DFT results

Q: What does hybrid DFT (HSE06) give for Tl2CuNiCl6 (I4/mmm)?
A: The calculated energy gap is 2.04 eV.

Q: What does DFT (r2SCAN) give for Ir5Mg3Si2 (P4/mbm)?
A: The hyperbolic bandwidth is 0.00 eV and the mean imaginary dielectric constant ε₂ due to interband transitions at wavelengths of 800 to 2500 nm is 40.